Calculated properties

interstitial chlorine in amorphous indium zinc oxide (In:Zn = 1:1), averaged over sites by r2SCAN meta-GGA (remark: a learned potential made the glass; not checked against measurements; a lower hop is often missed; one hop doesn't show how mobile it is) => minimum migration barrier for a single Cl hop in the -1 charge state 1.41 eV
hydroxylated monoclinic HfO2(001), with 7.6 bridging OH per nm², then modified (OH replaced by F: 5.7 per nm²), recoil ejection of HfF from the surface, HfF with its bridging ligands kicked collectively along the outward normal, 4 Hf–O + 1 Hf–F + 1 F–Hf bonds to the surface, Hf depth 1.16 Å below the top atom, cell area 1.06 nm², 0 K by r2SCAN meta-GGA => mean Bader charge ⟨q_F⟩ of its bonding partners before the recoil -0.76 e, mean Bader charge ⟨q_Hf⟩ of its bonding partners before the recoil 2.65 e, mean Bader charge ⟨q_O⟩ of its bonding partners before the recoil -1.29 e
reaction MoCp2* + H* → Mo(Cp)* + CpH* on Si-terminated hexagonal MoSi2(10-11) by harmonic transition-state theory on rev-vdW-DF2 (remark: this method missed its lab check on barriers; the surface itself rearranges; the path may rise further; only an estimate, as no saddle converged) => log10 k_fwd (s⁻¹ per site, unit coverages) at 200 °C -2.1, log10 k_fwd (s⁻¹ per site, unit coverages) at 300 °C 0.7, log10 k_fwd (s⁻¹ per site, unit coverages) at 400 °C 2.7
reaction Ir(MeCp)(chd)* → Ir(MeCp)* + chd* on Ir(211) precovered with 5.5 H per nm², 1.82 nm² cell, chd: 1,3-cyclohexadiene by harmonic transition-state theory on optB88-vdW//rev-vdW-DF2 (remark: the same calculation in rev-vdW-DF2 missed its lab check on clean surfaces' barriers; an adsorbate's ring lies on the surface, and has nearly left its metal; may be too fast, as any rise to the separated fragments isn't counted) => log₁₀ of the forward rate constant k_f (s⁻¹) at 200 °C 9.0, log₁₀ of the forward rate constant k_f (s⁻¹) at 300 °C 9.7, log₁₀ of the forward rate constant k_f (s⁻¹) at 400 °C 10.1
a perfect crystal of bcc W, pulled normal to (112) at 0 K with the lateral lattice held and no shear, in its smallest cell, which allows no slip by r2SCAN meta-GGA => mean in-plane stress at the peak normal stress, tension positive 35.0 GPa
Si-C bond cleavage of the SiF₃-CH₂OH cluster by the HF₂⁻ anion in aqueous solution (pristine or plasma-exposed low-k film model), associative pathway, 3 additional explicit waters, etchant concentration 1 mol/L by r2SCAN-D4/SMD//B3LYP-D4 (remark: this method missed its lab check) => ΔG‡ at 25 °C (maximum rise in G from the reactants or any prior minimum) 94.7 kJ/mol, common logarithm of the transition-state theory (TST) rate per bond per second in 1 molar etchant at 25 °C -3.8
MgZnO2 (Pmc21) with Mo on 6.25% of the Mg sites (1.3×10²¹ cm⁻³), ordered alloy, periodic array of neutral dopants, at the undoped r2SCAN lattice, site symmetry 1, no spin-orbit coupling by HSE06 on r2SCAN geometries (remark: not checked against measurements; another form is close in energy, and other methods may prefer it) => energy shift of the top of the valence band on doping, with the cores of the host atoms lined up -0.072 eV, remaining spectral weight at the top of the valence band 90 %, Mo character at the top of the valence band 0.5 %, conduction-band shift ΔE_c relative to the undoped crystal, aligned at the host cores -0.199 eV, remaining spectral weight at the bottom of the conduction band 88 %, proportion of the CBM wavefunction residing on Mo 8.2 %
N replacing O near the interface of an amorphous Al₂O₃ layer on amorphous InGaZnO₄, distance from interface 1 into the amorphous InGaZnO₄: 0.2 Å by HISS (remark: one site in one model; shallow levels aren't counted; includes a wider rearrangement of the stack; a more oxidized form may be more stable; its depth differs with its charge) => stable charge state at the a-InGaZnO₄ VBM 5 e
gaseous GeH2(vinyl), name: dihydrido(vinyl)germanium by G0W0@ωB97X-D3(BJ)//ωB97X-D3(BJ) (remark: not checked against measurements) => IE of occupied level 1, numbered from the top with degenerate levels merged 8.0 eV, IE of occupied level 2, numbered from the top with degenerate levels merged 10.6 eV, IE of occupied level 3, numbered from the top with degenerate levels merged 10.9 eV, IE of occupied level 4, numbered from the top with degenerate levels merged 11.5 eV, IE of occupied level 5, numbered from the top with degenerate levels merged 12.1 eV, IE of occupied level 6, numbered from the top with degenerate levels merged 12.4 eV
arsenic vacancy (V_As) in the vicinity of the HfO₂/GaAs(110) interface, interface 1 (HfO₂ on the upper (110) face of GaAs), 0.9 Å into GaAs, bonded to 3 Ga + 1 Hf by HISS (remark: one site in one model; a metastable level in HSE06; the defect moves or rebonds away from this site; includes a wider rearrangement of the stack; not converged with the cell's size; the same calculation in HSE06 missed its lab check) => defect transition level (-2/-3) above E_V of GaAs 1.14 eV
bare bixbyite Y2O3(111), S atom (in C2H5S; bonded to C, and to 3 Y of the surface) of reacted EtSH (split into C2H5S (on Y) and H (on O)), coverage 0.52 per nm² by r2SCAN ΔSCF on r2SCAN+rVV10 geometries (remark: its lab check passed, but had no case like this; other products may be lower) => S 2p3/2 binding energy (referenced to the vacuum level of the adsorbate-free surface, calibrated to one measured line) 166.30 eV
the reaction Si2H6* + Cl* → SiH3SiH2* + HCl* on Si-terminated Mo3Si(110) precovered with 8.9 Cl per nm², 1.35 nm² cell by RPBE//rev-vdW-DF2 (remark: not checked against measurements; an adsorbed state may be short-lived; the layer rearranges into a higher form than its reference, and a lower one may exist) => ΔE_rxn (species adsorbed separately) 0.74 eV
hydroxylated α-Al2O3(0001), with 15.3 bridging OH per nm², N atom (in a molecule with no bond to the surface; bonded to C and N; accepting 2 H bonds from O) of intact adsorbed 1,2,4-triazole, coverage 0.73 per nm² by r2SCAN ΔSCF on r2SCAN+rVV10 geometries (remark: not checked against measurements) => core-level N 1s binding-energy shift (relative to N bonded to C and N in gaseous triazole) -1.39 eV, initial-state part of the N 1s shift (relative to N bonded to C and N in gaseous triazole) -0.35 eV, final-state (screening) part of the N 1s shift (relative to N bonded to C and N in gaseous triazole) -1.04 eV
ordered Sc₀.₁₂₅Al₀.₈₇₅N (space group Cm), Re on the Al site (ReAl), ordered alloy, substitution at a 2a site surrounded by 4 nitrogen atoms on average 1.91 Å away, grown to best favour this substitution, with rhenium and aluminum chemical potentials of 0 and -2.23 eV referenced to the pure elements by r2SCAN with HSE06 band edges (remark: the host itself is unstable; the chemical potentials are unsure; not checked against measurements) => formation energy at the VBM for charge state +2 -1.45 eV, formation energy at the VBM for charge state +1 0.97 eV, formation energy at the VBM for charge state 0 4.34 eV, formation energy at the VBM for charge state -1 8.31 eV, formation energy at the VBM for charge state -2 13.02 eV, formation energy for E_F in the middle of the band gap 3.65 eV
amorphous In-Ga-Zn-O (In:Ga:Zn = 3:1:1), In atom (bonded to 4 O; 2.95 Å from the defect) at interstitial H (charge -1; as H on metal; nearest metals In at 1.9 Å, In at 2.2 Å, Ga at 2.8 Å, Zn at 2.9 Å and In at 2.9 Å) by r2SCAN meta-GGA (remark: such values missed their lab check, which had only other elements; a learned potential made the glass; usually not the lowest form at this charge) => ¹¹⁵In NQCC (C_Q) 208 MHz, asymmetry parameter η of the electric field gradient tensor 0.50
one Cr atom adsorbed on 4% biaxially tensile-strained free-standing pristine monolayer 1H-MoS₂, adsorption minimum, periodically repeated 81-atom sheet by r2SCAN+rVV10 (remark: the spin state depends on the k-mesh) => highest occupied molecular orbital (HOMO) energy with respect to the vacuum on the atom's side of the sheet -4.72 eV, LUMO energy referenced to vacuum at the atom-bearing face -4.60 eV